When a free-standing 2D crystal of GeSe is calculated with HSE06+D3(BJ), the theoretical bandgap energy is 3.03 eV.
We ran PBE0@PBE on cubic ZrI$_4$ (#215) (+1% biaxial strain in the (001) plane) and found that its theoretical bandgap energy is 4.39 eV.